Computed values

According to AM05, WPd2 (Immm) (+3% biaxial strain in the (001) plane) has a calculated band gap of 0.0 eV.